DFT results

Q: What does DFT (PBEsol) give for the (110) surface of RuPdAs (F-43m) (12.1 Å film)?
A: The electronic DOS in a window of about ±0.2 eV centered on the Fermi energy is 0.674 states/eV per atom.

Task: estimate the SG4 result for the (110) surface of In6PSb5 (C2/m) (7.9 Å film) (remark: doubtful: it includes the strain energy of another functional's geometry).
Answer: E_surf 0.33 J/m²

Q: What does DFT (PBEsol) give for HfGeO4 (P-421m)?
A: The orientationally averaged effective hole mass (harmonic average) is 1.967 m_e, the G_H is 113.5 GPa, the Young's modulus E in the Hill approximation is 290.4 GPa, the C11 is 282.5 GPa and the C12 is 177.7 GPa.

Task: estimate the r2SCAN-L result for Y2ScGa2 (No. 127).
Answer: electronic DOS in a window of about ±0.4 eV centered on the Fermi energy 0.962 states/eV per atom

Q: What does DFT (PBEsol) give for ScTiIr (No. 189)?
A: The mean atomic volume is 17.6 Å3/atom.

Task: estimate the DFT (PBEsol) result for a Ga-for-Zn substitution in TaIrRhZn (No. 119) (20% Ga).
Answer: electronic DOS in a window of about ±0.4 eV centered on the Fermi energy 0.312 states/eV per atom

Q: What does SevenNet-l3i5 (machine-learned potential) give for a sheet of WMo2SnS8 (Pm) (1 layer) (remark: doubtful: it includes the strain energy of another functional's geometry)?
A: The ΔE_f is -0.62 eV atom⁻¹.

Task: estimate the HSE06 hybrid DFT result for a (001) thin film of Pd2Al (about 15 Å thick) (remark: doubtful).
Answer: electronic DOS in a window of about ±0.2 eV centered on the Fermi energy 0.356 states/eV per atom

Task: estimate the r2SCAN+SOC result for the neutral vanadium vacancy (site 1 of 4) in TiTa3V8 (No. 156) (36-atom cell, from the pure elements).
Answer: formation energy E_f 2.59 eV

Task: estimate the DFT (PBEsol) result for V substituting for Nb in Cu3Nb2O8 (P-1) (1 in 4) (remark: not the ground state; doubtful).
Answer: electronic DOS in a window of about ±0.4 eV centered on the Fermi energy 0.327 states/eV per atom, spin polarization near E_F -9.18 % and total magnetization of the cell 4.914 Bohr magnetons

Task: estimate the HSE06 hybrid DFT result for WMoIrAg(100) surface (No. 51) (8.9 Å film) (remark: doubtful: it includes the strain energy of another functional's geometry).
Answer: E_surf 2.21 J/m²

Task: estimate the HSE06 hybrid DFT result for MnCuIn2 (No. 123) (remark: doubtful: it relaxed to a cell whose proportions differ from the given one's by over 8%).
Answer: theoretical bandgap 0.00 eV

Task: estimate the DFT (PBEsol) result for Ti4C2SbP (No. 187) (remark: without LO-TO splitting).
Answer: highest Γ-point phonon frequency 593 cm⁻¹

Task: estimate the r2SCAN meta-GGA result for a S-for-Se substitution in Sc5CSe4 (No. 87) (1 in 12).
Answer: electronic DOS in a window of about ±0.4 eV centered on the Fermi energy 0.460 states/eV per atom

Task: estimate the r2SCAN+D3(BJ) result for Ag2SiTeSe2 (No. 44).
Answer: mixing enthalpy with respect to Imm2 Ag2SiTe3 and Imm2 Ag2SiSe3 -20.16 meV per atom

Task: estimate the DFT (PBEsol) result for Pu2Pt (No. 62).
Answer: mean atomic volume 23.0 Å3/atom

Task: estimate the HSE06 hybrid DFT result for Zn5SSe2Te2(010) surface (No. 8) (8.2 Å film).
Answer: CBM depth below vacuum 3.27 eV

Q: What does rev-vdW-DF2 give for neutral interstitial O in Al7As5Sb2 (No. 119) (28-atom cell, from the pure elements) (remark: doubtful: it includes the strain energy of another functional's geometry)?
A: The formation energy E_f is -2.40 eV.

Task: estimate the r2SCAN meta-GGA result for Cd6SSe2Te3 (Pmm2).
Answer: unit cell dimension a 4.469 Å, unit cell dimension b 13.41 Å and unit-cell edge length c 6.266 Å

Q: What does PET-OMAD-S (machine-learned potential) give for Nb2Ti3C5(100) surface (No. 12) (8.9 Å film)?
A: The E_surf is 3.95 J/m².

Q: What does WC give for MnFeCu2Te4 (No. 111) (remark: not the ground state)?
A: The magnetic moment per atom is 0.77 μ_B/atom.

Q: What does HSE06 hybrid DFT give for a Ni-for-Cu substitution (5-fold site) in Sr2AgCu3P4 (No. 21) (1 in 9)?
A: The ΔE_sub is -0.73 eV.

Task: estimate the MACE-MPA-0 (machine-learned potential) result for a Li-for-Si substitution in Al2SiO5 (No. 58) (1 in 4).
Answer: ΔE_sub 9.52 eV

Q: What does r2SCAN meta-GGA give for CaMgCu(010) surface (No. 14) (8.5 Å film)?
A: The electronic DOS in a window of about ±0.2 eV centered on the Fermi energy is 0.578 states/eV per atom.

Task: estimate the PET-MAD-S 1.6 (machine-learned potential) result for NaBC (No. 194).
Answer: ΔE_f -0.16 eV atom⁻¹

Task: estimate the DFT (PBEsol) result for Mg4Pt2GaSi(11-20) surface (No. 187) (6.5 Å film).
Answer: electronic DOS in a window of about ±0.2 eV centered on the Fermi energy 0.507 states/eV per atom

Q: What does PBEsol+DMFT give for Ti2MnPd3Cd2 (No. 69)?
A: The theoretical bandgap is 0.00 eV.

Task: estimate the rVV10 result for a S-for-Se substitution (site 3 of 4) in Pt5Se8Te2 (No. 164) (1 in 24).
Answer: electronic DOS in a window of about ±0.4 eV centered on the Fermi energy 0.336 states/eV per atom

Task: estimate the r2SCAN+rVV10 result for a Ge-for-O substitution (site 2 of 2) in ramsdellite titanium dioxide (1 in 16) (remark: doubtful: it includes the strain energy of another functional's geometry).
Answer: ΔE_sub 7.22 eV

Q: What does r2SCAN meta-GGA give for the neutral Co vacancy in CoCuIn2 (No. 123) (32-atom cell)?
A: The electronic DOS in a window of about ±0.4 eV centered on the Fermi energy is 0.358 states/eV per atom, the spin polarization near E_F is -3.89 % and the largest atomic spin magnetic moment is 1.365 Bohr magnetons.

Q: What does DFT (PBEsol) give for the neutral P vacancy (site 3 of 3) in Ga4P3Sb (No. 156) (32-atom cell) (remark: doubtful)?
A: The total magnetization of the cell is 0.447 Bohr magnetons and the largest atomic spin magnetic moment is 0.042 Bohr magnetons.

Q: What does r2SCAN meta-GGA give for W substituting for Nb in NbRu2Al (Fm-3m) (1 in 8)?
A: The unit cell dimension a is 6.143 Å, the average bond length at the dopant site (8 nearest neighbors) is 2.633 Å and the volumetric strain based on volume per atom is -0.546 %.